compound & space group & method & result \\
\hline
Pt$_3$V$_5$ & P$\bar{4}$m2, tetragonal & r²SCAN-L & near-Fermi-level density of states (DOS, window half-width ≈ 0.2 eV) 1.445 states/eV per atom \\
Co$_2$WVZr$_2$Si$_4$ & C222, orthorhombic & hybrid DFT (HSE06) & calculated electronic band gap 0.0 eV \\